DFT results

crystal & symmetry & system & functional & interatomic distance d_Mg–O from the defect Mg, averaged over 2 adjacent O atoms [angstrom] \\
\hline
monoclinic ZrO2 & P21/c & Mg on Zr's site, charge -2, C1 symmetry & HSE06 at r²SCAN's lattice & 2.064 \\